Calculated properties

NiVO4 (P2/c), -1.5% uniaxial strain along [010] / DFT (r2SCAN) / magnetic moment: 0.2 μ_B/atom